Computed values

r2SCAN (VASP) gives Ge_C at the (0001) double Shockley stacking fault (2SSF) of type (6,2) in SiC (space group P6_3mc, #186) (4H stacking, Zhdanov indices ordered towards the Si face, total charge 0 e) (remark: not checked against measurements) a stacking-fault segregation energy (site closest to the fault plane, bulk k-site reference, negative if favorable) of 0.025 eV and a segregation energy E_seg from the bulk cubic (k) site to the most favourable site near the fault (negative for binding) of 0.015 eV.

r2SCAN gives an O atom (bonded to 1 In, 1 Ga and 1 Zn; 2.49 Å from the defect) at interstitial H (charge -1; as H on metal; nearest metals In at 1.7 Å, Ga at 2.4 Å, In at 2.6 Å, In at 3.1 Å and In at 3.2 Å) in amorphous InGaZnO4 (remark: such values missed their lab check; a learned potential made the glass; usually not the lowest form at this charge) a ¹⁷O quadrupolar coupling constant C_Q of 4.58 MHz and an electric-field-gradient (EFG) asymmetry η of 0.67.

rev-vdW-DF2 gives *C2H5 → *CH3CH + *H on NbSi2(10-12) (Si-terminated) a TS C···H distance (bond cleavage) of 1.65 angstrom, an absolute value of the transition-state imaginary frequency, frozen slab of 1042 1/cm, a net charge on the adsorbate at the saddle point (Bader partitioning) of -1.03 e and a zero-point energy correction to the forward activation energy of -0.14 eV.

r2SCAN+rVV10 gives the reaction O-H* + HfI4 → O-HfI3* + HI at a full inhibitor layer of acetylacetone (enol) (bound by Hacac + OH* → C5H7O2* + H2O; 3.3 per nm²) on amorphous HfO2 surface with an OH density of 6.7 nm⁻² (A = 1.19 nm² per cell) (remark: a surface atom is drawn up, over an unknown barrier; an unconfirmed saddle; one patch of a glass that a learned potential made) a reacting H-I distance at the transition state of 1.76 angstrom, a reacting Hf-O distance at the transition state of 1.98 angstrom, a reacting O-H distance at the transition state of 1.49 angstrom and a reacting Hf-I distance at the transition state of 3.99 angstrom.

RPBE gives F at the symmetric Σ17 [001] tilt grain boundary with (530) boundary plane in bcc Mo (1 solute atom per 0.87 nm²) (remark: the same calculation in r2SCAN missed its lab check) a segregation energy at the preferred site with respect to the substitutional position in bulk Mo (negative = exothermic) of -2.07 eV.

r2SCAN predicts that polar orthorhombic HfO2 (space group 29) with cation-site Er at 6.25% and compensating O vacancies on 1.56% of the O sublattice ((001) film, 0% biaxial strain, one Hf30Er2O63 SQS) (remark: not checked against measurements) has a unit-cell parameter a of 5.260 angstrom, a cell length b of 5.044 angstrom and a cell parameter c of 5.087 angstrom.

HSE06 on r2SCAN geometries predicts that an O atom (bonded to 2 In and 1 Ga at 1.87 to 2.19 Å) in amorphous In-Ga-Zn oxide (In:Ga:Zn = 10:1:1) (defect-free, quenched sample 3) (remark: such values missed their lab check; a learned potential made the glass) has a ¹⁷O quadrupolar coupling constant C_Q of 3.25 MHz.

ωB97X-D3(BJ) gives gaseous NMe2Pr (name: N,N-dimethylpropylamine) a minimum Hirshfeld group charge q(CH3) of 0.00 e, a most positive Hirshfeld charge on a single CH3 group of 0.05 e, a minimum Hirshfeld group charge q(CH2) of 0.00 e, a most positive Hirshfeld charge on a single CH2 group of 0.04 e and a N Hirshfeld charge of -0.16 e.

LC-ωPBE-D3(BJ)/SMD//B3LYP-D4 with no outer waters gives the aqueous conversion of [In(C6H5O)(H2O)5]²⁺ (octahedral, singlet, ligand bound by 1 phenolic O) to [In(C6H5O)(H2O)6]²⁺ (pentagonal bipyramidal, singlet, ligand bound by 1 phenolic O) (balanced by liquid water; ligand, in any protonation state: phenolate) (remark: not checked against measurements) a ΔG°(25 °C) of 25.8 kJ mol⁻¹.

HSE06 ΔSCF on r2SCAN+rVV10 geometries predicts that a Si atom (in F3Si; bonded to 3 F, and to Si of the surface) of reacted SiF4 (split into F3Si (on Si) and F (on Si)) on Si(100)-p(2×2) (clean, buckled dimers) (surface coverage 0.85 nm⁻²) (remark: its lab check passed, but had no case like this; other products may be lower) has a BE(Si 2p3/2) relative to E_vac of the surface prior to adsorption (single-line experimental calibration) of 108.00 eV and a ΔEB(Si 2p3/2) relative to the substrate line of 3.71 eV.

r2SCAN gives an O atom (bonded to 1 In and 2 Zn; 3.96 Å from the defect) at an O vacancy (charge +2; the missing O was bonded to 3 In; nearest metals In at 2.1 Å, In at 2.3 Å, In at 2.9 Å, Zn at 2.9 Å and Zn at 3.1 Å) in amorphous ternary oxide containing indium and zinc in a mole ratio of 1 to 5 (remark: not checked against measurements; a learned potential made the glass; includes a lasting rearrangement of the glass; without the cell's charged background, about 0.2 eV higher per unit of positive charge; with the core hole its sign may differ) an initial-state O 1s binding energy relative to the average for oxygen in the defect-free film of -0.72 eV and a ΔEB(O 1s, initial state) with respect to the same site in the defect-free cell of -0.15 eV.

LAK ΔSCF on r2SCAN geometries predicts that a Ga atom (neighbours O at 1.83, 1.83 and 1.86 Å; H at 1.63 Å; nearest metal Zn at 3.02 Å; 1.63 Å from the defect) at an O vacancy holding one H (charge +1; as H on metal; the missing O was bonded to 1 Ga and 2 Zn; nearest metals Ga at 1.8 Å, Zn at 1.9 Å, Zn at 2.3 Å, Zn at 2.6 Å and Ga at 3.3 Å) in amorphous In-Ga-Zn oxide (In:Ga:Zn = 1:3:6) (remark: not checked against measurements; a learned potential made the glass; without the cell's charged background, about 0.2 eV higher per unit of positive charge) has a Ga 2p core-level shift (CLS) from the mean Ga binding energy in the pristine film of 0.48 eV.

rev-vdW-DF2 on r2SCAN+rVV10 geometries gives one Li atom on a free-standing 1H-WS2 sheet with an isolated W vacancy (remark: not checked against measurements; a trap on the path costs more to leave; leaving the opening costs more) a through-sheet diffusion barrier from where the atom lands of 0.04 eV.

RPBE on rescaled rev-vdW-DF2 geometries predicts that subsurface nitrogen occupying an interstitial position in Si-terminated IrSi(011) (axes b < a < c, 1.3 N atoms/nm², most stable site 2.15 to 4.3 Å deep) (remark: the same calculation in rev-vdW-DF2 missed its lab check on pure metals; a whole plane shifted sideways, so it may depend on the slab's size) has a formation energy of absorbed N from gas-phase NH3 with 3/2 H2(g) as by-product (negative means exothermic) of 2.94 eV and a ΔE vs. N(ads) of 1.06 eV.

transition-state theory on RPBE predicts that Co adatom (single) on Co(0001), top layer Co_3Si in composition (remark: not checked against measurements; the added element's arrangement is assumed; only a scale, as the barrier is under 3 kT) has an adatom hop rate per path along the easy diffusion direction at 250 °C of 1.8e+11 s⁻¹ and an adatom hop rate per path along the easy diffusion direction at 400 °C of 3.4e+11 s⁻¹.

HSE06 on r2SCAN+rVV10 geometries gives zinc blende GaN with Ca on 16.7% of the cation sites and Ge on 16.7% of the cation sites (stress-free, one quasi-random Ga32Ca8Ge8N48 cell) (remark: not checked against measurements) an E − Ewz of 33.9 meV per formula unit.

r2SCAN gives Zr-site Ru (Ru(Zr)) in monoclinic ZrO2 (space group P2_1/c, #14) (total magnetic moment 2 μB for q = +2 and 3 μB for q = +1) (remark: the spin is unsure; a lower electronic state was found; the carrier changes its orbital on the way; from an extrapolated curve; such barriers missed their lab check, and real ones can be far lower) a Marcus barrier height for electron trapping at the defect with charge +2 of 1.62 eV.

transition-state theory on r2SCAN+rVV10 predicts that tricarbonyl(2,3-dimethylbutadiene)ruthenium adsorbed on a full inhibitor layer of butylphosphonic acid (bound by BuPO3H2 → PC4H10O3* + ½ H2; 5.7 per nm²), less one molecule per cell, on Ru (0001), bare (at a gas pressure of 10 Pa, in a 1.57 nm² simulation cell) (remark: not checked against measurements; the reference layer relaxed to a lower form; with estimated vibrations) has a log10 θ_mol,eq (fractional, non-reactive) at 250 °C of -11.1.

HSE06 on r2SCAN+rVV10 geometries predicts that anatase TiO2 with 4 Al for Ti and 2 O vacancies in 16 formula units (lowest arrangement found, stress-free) (remark: the same calculation in r2SCAN+rVV10 missed its lab check; a lower form of the anatase cell exists; these methods wrongly put other TiO2 phases below rutile) has a total energy referenced to the rutile polymorph of -48.4 meV per formula unit.

RPBE predicts that interstitial H in C54 TiSi2 (space group Fddd) (in the lowest form on its migration path) (remark: a rival form or path lies close; not checked against measurements) has a minimum principal component of the elastic dipole tensor (positive = expansive) of 1.1 eV, a second-largest principal component of the elastic dipole tensor (positive if the defect expands the lattice) of 2.0 eV and a largest eigenvalue of the defect force-dipole tensor (positive when the defect expands the lattice) of 2.8 eV.

B2GP-PLYP-D3(BJ)//ωB97X-D3(BJ) predicts that H⁺ fragment ion production via e⁻ + V(O)H2 → V(O)H + H⁺ + 2e⁻ in the gas phase (remark: not checked against measurements) has a minimum energy thermochemically required for the reaction at 0 K of 16.08 eV.

PBE0-D3(BJ) predicts that the gas-phase reaction ZrEt4 + H2O → ZrEt3(OH) + C2H6 (remark: not checked against measurements) has a reaction enthalpy at 298 K of -187.4 kJ mol⁻¹ and a reaction entropy change at 298 K, 1 bar of -5 J/(mol K).

optB88-vdW on rev-vdW-DF2 geometries predicts that an ordered monolayer of the phosphonic acid C2H7O3P (R-PO(OH)2 → RPO3H* + ½ H2, R = ethyl) on bare (110)-oriented tungsten surface (grafting density 3.54 molecules/nm², 1 per simulation cell) (remark: not checked against measurements) has an energy of reaction per attached molecule starting from the unfunctionalised substrate and the gas (negative if downhill) of -2.98 eV.

RPBE gives the Σ15 (5-12)[11-2] symmetric tilt grain boundary in fcc Al (remark: not checked against measurements) a W_sep (work of separation) of 1.35 J m-2.

r2SCAN predicts that P in an interstitial position (P(i)) in CuAu-ordered Ga0.5Al0.5As (space group P-4m2, #115) (alloy with ordered site occupancies) (remark: the spin is unsure; a lower state may be missing) has an unpaired-electron count n_unp at a net charge of +1 of 0.0, an unpaired-electron count n_unp at a net charge of 0 of 1, an unpaired-electron count n_unp at a net charge of -1 of 0.0 and an on-site magnetic moment of P in the 0 charge state, integrated over the PAW sphere of 0.11 μB.

transition-state theory on rev-vdW-DF2//r2SCAN+rVV10 predicts that the reaction [C2H3O2]* + TiCl4 → Cl* + [C2H3O2]TiCl3 at a full inhibitor layer of acetic acid (bound by AcOH + OH* → C2H3O2* + H2O; 3.4 per nm²), less one molecule per cell, on amorphous SiO2 with 4.1 OH per nm² (1.45 nm² cell, gas at 10 Pa) (remark: not checked against measurements; an unconfirmed saddle; one patch of a glass that a learned potential made; the slab has a lower form; with estimated vibrations) has a log10 of the net rate per site in s⁻¹ at 150 °C, ignoring competing reactions of -8.4, a log10 of the net rate per site in s⁻¹ at 250 °C, ignoring competing reactions of -6.8 and a log10 of the net rate per site in s⁻¹ at 350 °C, ignoring competing reactions of -5.7.

r2SCAN gives La2Cu2In (space group P4/mbm) (r2SCAN structure) a (ρ₀λ)_a, constant mean free path of 21.3 ×10⁻¹⁶ Ω m², a c-axis ρ₀λ figure of merit in the constant-mean-free-path approximation of 13.7 ×10⁻¹⁶ Ω m² and a ρ·λ (constant-MFP model, with ρ taken as 3/Tr σ) of 18.0 ×10⁻¹⁶ Ω m².

ωB97M-V//ωB97X-D3(BJ) gives the gas-phase dissociative electron attachment e⁻ + AlCl(SMe) → Al(SMe) + Cl⁻ (remark: not checked against measurements) a minimum energy thermochemically required for the reaction at 0 K of -0.38 eV.

r2SCAN+rVV10 predicts that the band of the N-H stretch of NH bonded to two Si (one mode per cell) at the reacting site before the step N-HfCl3* + NH3 → N-HfCl2(NH2)* + HCl (earlier: HfCl4 binds at N-H and loses Cl as HCl) on β-Si3N4(0001) with 6.0 NH2 and 6.0 NH per nm² (1.5 nm² cell) (remark: not checked against measurements) has an absolute IR intensity A per cell (E-field perpendicular to the surface) of 13 km/mol.

r2SCAN predicts that a Zn atom (bonded to 4 O; 3.51 Å from the defect) at an O vacancy holding one H (charge -1; as H on metal; the missing O was bonded to 1 In, 1 Ga and 2 Zn; nearest metals In at 1.8 Å, Zn at 2.0 Å, Zn at 2.3 Å, Ga at 2.7 Å and Ga at 3.5 Å) in amorphous phase of In-Ga-Zn-O with 2:1:1 cation stoichiometry (remark: such values missed their lab check; a learned potential made the glass; it may ionize in a larger cell; metals trap two of the electrons, and in HSE06 such forms are almost never as stable as charge +1) has a ⁶⁷Zn quadrupole coupling constant (C_Q) of 22.7 MHz and an electric-field-gradient (EFG) asymmetry η of 0.80.

transition-state theory on rev-vdW-DF2//r2SCAN+rVV10 predicts that the reaction [C2H3O2]H* + HfCl4 → [C2H3O2]HfCl3* + HCl at a full inhibitor layer of acetic acid (bound by AcOH + OH* → C2H3O2* + H2O; 3.9 per nm²) on amorphous Ta2O5 surface with an OH density of 4.7 nm⁻² (at a gas pressure of 10 Pa, in a 1.27 nm² simulation cell) (remark: not checked against measurements; one patch of a glass that a learned potential made; the slab has a lower form; with estimated vibrations) has a −kB d ln k_des/d(1/T) of the gaseous product at 250 °C of 0.28 eV and a 250 °C desorption rate constant of the gaseous product, as log10(k/s⁻¹) of 12.4.

r2SCAN gives an O atom (bonded to 2 In and 1 Zn; 2.96 Å from the defect) at an O vacancy holding two H (charge 0; as two H on metals; the missing O was bonded to 2 In and 2 Zn; nearest metals In at 2.2 Å, In at 2.2 Å, Zn at 2.6 Å, Zn at 3.1 Å and In at 3.7 Å) in amorphous phase of In-Ga-Zn-O with 2:1:2 cation stoichiometry (remark: not checked against measurements; a learned potential made the glass; with the core hole its sign may differ) an initial-state O 1s binding energy relative to the average for oxygen in the defect-free film of -0.32 eV and a ΔEB(O 1s, initial state) with respect to the same site in the defect-free cell of -0.15 eV.